Simulation summary

[r2SCAN] Mn₄CoBi₄ (space group C2/m, monoclinic): formation energy from the elements = 0.0 eV atom⁻¹
[r2SCAN] OsSeS (space group P213): density = 10.21 g/cc, formation energy ΔE_cp relative to the most competing phases = 20 meV atom⁻¹, E_coh per atom = 4.90 eV atom⁻¹
[r2SCAN] Ti₉N₁₀ (space group Cmmm, orthorhombic), (001) facet: surface energy = 1.4 J/m²
[G₀W₀@r2SCAN (with r2SCAN's spin-orbit coupling added)] ordered ZnSn₀.₅Si₀.₅As₂ (space group I4̄, tetragonal): computed smallest direct gap from G0W0 with spin-orbit coupling = 1.31 eV, computed direct QP gap minus fundamental QP gap (G_0W_0, SOC included) = 0.00 eV
[r2SCAN] La3In5O12 (space group Ia-3d), (100) surface (remark: may be polar): surface energy = 1.3 J/m²
[r2SCAN] Cs₈Zr₄Ti₆Ge₆O₃₅Te (space group P1, triclinic): mean atomic volume = 18 Å3/atom
[r2SCAN] Ni₄ZnGa₆Ge₂ (space group R3̄m, rhombohedral), (101̄4) facet, no spin: surface energy = 1.0 J/m²
[r2SCAN] Hf5Pd25Te8 (space group I4/m): shear modulus = 25 GPa, modulus of elasticity in tension = 60 GPa
[RPBE] Li₃Rh₄AgCd₄Sn₄ (space group P4̄3m, cubic), (110) facet (remark: on the LiRh2AgCd2Sn2 side of (110), next to Rh): DFT-RPBE H₂ dissociation barrier relative to the adsorbed molecule = 0.06 eV, DFT-RPBE energy of side-by-side H₂ dissociation products = -0.18 eV
[r2SCANh] Cu15B16Se31(OH) (space group P1): net magnetic moment μ = 0.0 μ_B/atom
[r2SCAN] NaSrHO (space group P4/nmm): formation energy from the elements = -1.6 eV atom⁻¹
[r2SCAN] Hf₄In₃C₂ (space group P6̄m2, hexagonal), (0001) facet: workfunction = 4.1 eV
[r2SCAN+rVV10] MnZn7In16Sn8Sb31I (space group P1): shear modulus = 21 GPa, modulus of elasticity in tension = 55 GPa
[r2SCAN] Y₂Ge₂O₇ (space group P4₁2₁2, tetragonal): formation energy from the elements = -2.8 eV atom⁻¹
[r2SCAN] CdInAsTe (space group Pmn2₁, orthorhombic), (100) facet: surface energy = 0.4 J/m²
[r2SCAN] Bi₂Sc₂Hf₂N₃ (space group P3̄m1, trigonal): shear modulus = 25 GPa, modulus of elasticity in tension = 67 GPa